When a Cl atom (bonded to 3 Mo of the surface; one of 2 alike) of the adsorbed product of the step TiCl3* → TiCl2* + Cl* (earlier: TiCl4 dissociates at its bond to Cl) on bare Mo(110) surface (coverage 0.89 per nm²) is calculated with r2SCAN+rVV10 (remark: the product may have lower forms), the d_min(Cl_ads–Mo_surf) is 2.51 Å, the max. Cl-Mo bond length (adsorbate-substrate) is 2.58 Å and the Δz above the uppermost heavy atom of the adsorbate-free surface is 2.0 Å.